First-principles data

When interstitial H next to interstitial N in monoclinic HfO2 (P21/c) (charge +2, C1 symmetry, local vibrational mode: the 2nd highest of 4, a bend or wag of H across its bond to N) is calculated with r²SCAN (remark: the structure may be metastable in r2SCAN), the share of the mode's kinetic energy (on the defect's H) is 0.93, the share of the mode's kinetic energy (on an O 1.43 Å from the defect's N) is 0.04 and the share of the mode's kinetic energy (on the defect's N) is 0.02.